Compound, Space group, Theory, Volume per atom [Å³/atom]
Ca-Zn compound CaZn₂, Imma, r2SCAN+rVV10, 20.3